Crystal; Symmetry; Case; Method; Work function [eV]
Ti3MoRh; Cmcm, No. 63; (010) face; r2SCAN; 3.6
η-Hf3N2; R-3m, No. 166; (01-12) face; r2SCAN; 3.6